DFT results

Crystal	Symmetry	System	Theory	E(ε) − E(0) [meV/atom]	Average in-plane normal stress (+ tensile, − compressive) [GPa]
AgSn2	Fm-3m	-0.8% biaxial strain in the (111) plane	vdW-DF	-0.784	0.949